DFT results

Task: estimate the r2SCAN on HSE06 geometries result for the point defect Sc_Ti in anatase TiO2 (space group No. 141) (charge 0, spin 1/2, about C2v symmetry, nucleus: O with 3 Ti at 1.92 to 2.00 Å, 2.69 Å from the atom with the most spin, mean of 4 alike) (remark: a lower, rearranged state exists).
Answer: quadrupole coupling eQVzz/h of ¹⁷O -1.04 MHz and net spin on the atom (in its Voronoi cell) 0.050 electrons

Q: What does optB88-vdW//rev-vdW-DF2 give for the reaction Ru(cymene)(tmm)* + O* → Ru(cymene)* + CH2C(CH2)CH2O* on Ru(0001) precovered with 5.0 O per nm² (1.59 nm² cell, cymene: p-cymene, tmm: trimethylenemethane) (remark: the same calculation in rev-vdW-DF2 missed its lab check on clean surfaces' barriers; the clean surface's value is doubtful; DFT didn't follow the whole path; the clean surface's cell may differ in width; it binds differently on the clean surface)?
A: The energy of the transition state less that on the clean surface, both relative to the gas is -0.31 eV.

Q: What does r2SCAN+rVV10 give for the AlN (0001) face bearing H2O on one in four first-layer Al atoms and OH on all the others, once it has adsorbed 6.0 HF/nm² (1.00 nm² supercell) (remark: a rebuilt layer, which a real surface needn't reach; the polar slab has an unscreened field; the starting surface has a lower form)?
A: The highest occupied level of the slab's upper half (relative to vacuum) is -7.98 eV and the lowest unoccupied level of the slab's upper half (relative to vacuum) is -2.78 eV.

Q: What does transition-state theory on RPBE with PBEsol's prefactor give for a single chromium atom on the (111) face of rhodium (remark: the same calculation in r2SCAN+rVV10 missed its lab check on barriers; functionals disagree on its spin)?
A: The rate per path of hopping in the easiest direction (25 °C) is 3.2e+10 s⁻¹ and the rate per path of hopping in the easiest direction (100 °C) is 7.7e+10 s⁻¹.

Q: What does PBEsol on HSE06 geometries give for the point defect Be_Si in quartz (SiO2) (space group No. 154) (charge -1, spin 1/2, about C1 symmetry, nucleus: Si with 4 O at 1.61 Å, 4.25 Å from the atom with the most spin)?
A: The net spin on the atom (in its Voronoi cell) is 0.001 electrons.

Q: What does HSE06 on r2SCAN geometries give for an O atom (bonded to 1 In and 3 Zn; 3.93 Å from the defect) at an O vacancy holding two H (charge +2; as one H on metal and a hydroxyl; the missing O was bonded to 1 In and 3 Zn; nearest metals Zn at 1.9 Å, Zn at 2.0 Å, In at 2.2 Å, Zn at 2.2 Å and Zn at 2.8 Å) in amorphous In-Zn oxide (In:Zn = 1:2) (remark: such values missed their lab check; a learned potential made the glass)?
A: The quadrupole coupling C_Q of ¹⁷O is 2.44 MHz.

Q: What does r2SCAN give for zinc-blende SiC (3C, F-43m) containing 7.6×10²⁰ B atoms/cm³ in place of 1.56% of the Si atoms (periodic dopants in charge state q = 0, undoped lattice parameters from r2SCAN, w/o SOC) (remark: not checked against measurements)?
A: The Fermi level below the valence band edge (undoped host with as many holes in rigid bands) is 0.096 eV and the density of states at the Fermi level (undoped host with as many holes in rigid bands) is 1.1e+22 per eV per cm³.

Q: What does DD-r2SCAN + one-dimensional multiphonon theory with HSE06 coupling give for Tc on In's site in zinc-blende InP (space group F-43m) (net spin 1 μB at charge +1 and 0 μB at charge 0) (remark: other routes probably dominate; depends on where the coupling is taken; such values missed their lab check badly, and real capture can be far faster)?
A: The direct multiphonon capture cross-section at 300 K (hole capture at charge 0) is 6.3e-22 cm².